Computed values

Q: What does one-shot HSE06 on r2SCAN+rVV10 orbitals and geometries give for a free-standing (112) film of 8 cation layers cut from tetragonal (P42/nmc) HfO2 (indexed on a 3.6 × 3.6 × 5.2 Å cell, with 1 HF taken up on each face per 36 Å² cell) (remark: not checked against measurements; it may have no barrier to the lower form; sensitive to the arrangement of H; only metastable; the k-mesh can miss a band edge)?
A: The average bulk-based EA of the two surfaces is 3.10 eV.

Q: What does one-shot HSE06 on r2SCAN+rVV10 orbitals and geometries give for a free-standing ZrO<sub>2</sub> slab (parent phase: monoclinic P21/c, orientation: (001), cation layers: 8) (uncovered surfaces) (remark: not checked against measurements; the k-mesh can miss a band edge)?
A: The average bulk-based EA of the two surfaces is 3.02 eV.

Q: What does one-shot HSE06 on r2SCAN+rVV10 orbitals and geometries give for a free-standing (100) film of 6 cation layers cut from brookite (Pbca) TiO2 (indexed on a 9.2 × 5.4 × 5.1 Å cell, with 1 NH3 taken up on each face per 28 Å² cell) (remark: not checked against measurements; sensitive to the arrangement of H; one-shot gaps come out too wide in this compound; the k-mesh can miss a band edge)?
A: The E<sub>ea</sub> averaged over the two sides is 2.63 eV and the calculated energy band gap (counting any surface states) is 4.25 eV.

Task: estimate the r2SCAN+rVV10 result for a free-standing (110) film of 8 cation layers cut from zinc blende (F-43m) AlN (hkl relative to a 4.4 Å × 4.4 Å × 4.4 Å cell, unpassivated) (remark: not checked against measurements; the k-mesh can miss a band edge).
Answer: average bulk-based EA of the two surfaces 2.58 eV

Task: estimate the HSE06 on r2SCAN+rVV10 geometries result for an isolated slab with 6 metal-atom layers built from bulk ferroelectric Pca21 Hf<sub>0.5</sub>Zr<sub>0.5</sub>O<sub>2</sub> in the (100) orientation (spontaneous polarization along c, Hf/Zr/Hf/Zr plane sequence, top and bottom surfaces each with 2 NH<sub>3</sub> added per 26 Å²) (remark: not checked against measurements; the lowest empty level may be a vacuum state; sensitive to the arrangement of H; the k-mesh can miss a band edge).
Answer: E<sub>vac</sub> − E<sub>CBM</sub> at the positive polar face 0.59 eV, electron affinity of the negative polar surface 1.31 eV and calculated energy band gap (counting any surface states) 3.61 eV

Q: What does one-shot HSE06 on r2SCAN+rVV10 orbitals and geometries give for an isolated MgO(100) slab of 8 cation planes built from the B1 (Fm-3m) phase (2×2 lateral supercell (A = 35 Å²), top and bottom surfaces each carrying 2 NH<sub>3</sub>) (remark: not checked against measurements; sensitive to the arrangement of H; the k-mesh can miss a band edge)?
A: The average bulk-based EA of the two surfaces is -2.26 eV.

Task: estimate the one-shot HSE06 on r2SCAN+rVV10 orbitals and geometries result for an isolated slab of 7 cation layers cleaved from bulk rutile SnO<sub>2</sub> (P42/mnm) along the (001) plane (uncovered surfaces) (remark: not checked against measurements; a one-shot gap may be too wide; the k-mesh can miss a band edge).
Answer: average bulk-based EA of the two surfaces 4.66 eV

Task: estimate the one-shot HSE06 on r2SCAN+rVV10 orbitals and geometries result for a free-standing (0001) film of 8 cation layers cut from α (corundum, R-3c) Al2O3 (indexed on a 4.8 × 4.8 × 13.0 Å cell, in-plane lattice relaxed, with areas as cut, bare) (remark: not checked against measurements; the k-mesh can miss a band edge).
Answer: average bulk-based EA of the two surfaces -0.35 eV